DFT results

NdSmBr5 in P21/m; hybrid DFT (HSE06) (remark: 4f levels left out); calculated direct gap Eg^dir: 1.08 eV
Rh3PdZn4 in P4/mmm; DFT (r2SCAN); Bader volume averaged over Rh sites: 16.2 Å^3; Bader volume averaged over Pd sites: 16.5 Å^3; Bader volume averaged over Zn sites: 10.6 Å^3